Crystal & Space group & System & Theory & Result \\
\hline
trigonal Th$_{2}$SnO$_{5}$ & P$\bar{3}$m1, trigonal & - & r²SCAN & magnetic moment per atom 0.00 μB/atom \\
cubic ZrTi$_{3}$Ru$_{4}$ & Im$\bar{3}$m, cubic & - & a learned potential, on slabs that it relaxed and DFT didn't & average surface energy of the equilibrium crystal shape from slabs relaxed with a machine-learned potential rather than DFT 3.07 J m-2; surface area share of the dominant form in the equilibrium morphology (slabs relaxed by ML potential, not DFT) 44 %; equilibrium crystal shape (ECS) flatness (slabs relaxed by ML potential, not DFT) 1; elongation of the Wulff construction from slabs optimized with a machine learning interatomic potential but not with DFT 1; sphericity of the equilibrium crystal shape from slabs relaxed with a machine-learning potential rather than DFT 0.98 \\
tetragonal BaWS$_{4}$ & I4$_{1}$/a, tetragonal & - & HSE06+D3 & calculated minimum direct band gap 2.30 eV; calculated E$_{g}$^SOC 2.23 eV; density ρ 4.59 g/cm³; E$_{hull}$ (compound itself excluded from the hull) 203 meV atom⁻¹ \\
NbNi6IrPt3ZnAl8 & Imm2 & - & GGA-PBEsol & density ρ 9.72 g/cm³; E$_{hull}$ (compound itself excluded from the hull) 56 meV atom⁻¹; Fermi-level density of states 0.48 per eV per atom \\
orthorhombic MgAl$_{2}$O$_{4}$ (magnesium aluminate) & Imma, orthorhombic & - & r²SCAN & calculated minimum direct band gap 5.65 eV \\
orthorhombic Pd$_{13}$Be$_{11}$Ga$_{2}$ & Cmmm, orthorhombic & - & r²SCAN & incompressibility 176 GPa \\
tetragonal RuPtGa$_{3}$ & I4mm, tetragonal & - & r²SCAN & density ρ 11.68 g/cm³; E$_{hull}$ (compound itself excluded from the hull) 121 meV atom⁻¹; cohesive energy 4.52 eV per atom; Fermi-level density of states 0.36 per eV per atom \\
trigonal SrYGa$_{2}$As$_{3}$ & P3m1, trigonal & - & r²SCAN & density ρ 5.17 g/cm³; E$_{hull}$ (compound itself excluded from the hull) 66 meV atom⁻¹; cohesive energy 3.90 eV per atom \\
triclinic Li$_{2}$Ca$_{6}$YMg$_{2}$Co$_{4}$MnSi$_{8}$O$_{32}$ & P1, triclinic & - & r²SCAN & E$_{form}$ -2.83 eV per atom \\
TiGeSi & Cmcm & (131) surface & r²SCAN & surface energy per unit area 1.22 J m-2 \\
LiCdInI4 & Pnma & - & r²SCAN & incompressibility 13 GPa \\
orthorhombic YBiAl$_{2}$O$_{6}$ & Pmc2$_{1}$, orthorhombic & Na at an interstitial site & the study of a defect (r2SCAN, against HSE06's band edges, with one trapped carrier's self-interaction removed) & ΔE$_{f}$ of the defect at midgap under optimal growth conditions for its formation 4.69 eV; formation energy of interstitial Na at mid-gap, referenced to elemental Na 2.88 eV \\
monoclinic Al$_{34}$(NH)$_{4}$(NH$_{2}$)N$_{31}$ & Cm, monoclinic & - & r²SCAN & magnetic moment per atom 0.00 μB/atom \\
orthorhombic Sc$_{2}$Pt (201) & Pnma, orthorhombic & - & r²SCAN & surface energy per unit area 1.41 J m-2 \\
trigonal RaCu$_{2}$GeSe$_{2}$S$_{2}$ & P3$_{1}$21, trigonal & - & r²SCAN & shear modulus G 29 GPa; elastic modulus (E) 74 GPa \\
tetragonal CaNi$_{4}$B$_{4}$ & P4$_{2}$/n, tetragonal & - & r²SCAN & V/N 10.4 Å³/atom \\